DFT results

aqueous [RuBr(H2O)5]⁺ (octahedral, singlet) was studied in B3LYP-D4/C-PCM with 12 explicit outer waters, where its av. Ru–Br bond distance equals 2.599 angstrom, its average Ru–OH₂ bond length equals 2.158 angstrom, its n$_{HB}$ donated to outer-shell waters equals 10 and its no. of H-bonds accepted from outer H₂O equals 7.